DFT results

| Formula | Symmetry | Case | Method | Result |
|---|---|---|---|---|
| InSn5 | F222 | under biaxial strain of +1% in the (001) plane | PBE | volume 29 Å³/atom |
| TaC | Fm-3m | on the lattice of ZrC | PBEsol | average nearest-neighbor distance 2.336 Å; average nearest-neighbor distance at the 6-coordinate Ta site 2.336 Å |
| VMoO5 | I4mm | - | PBEsol | formation energy per atom -2.0 eV atom⁻¹ |
| ordered Hf0.5Ti0.5NbO4 | Cmm2 | under biaxial strain of +1.5% in the (010) plane | PBEsol | maximum spin magnetic moment on a single atom 0.589 Bohr magnetons; E_strain 8.055 meV/atom; average in-plane normal stress (+ tensile, − compressive) 7.704 GPa |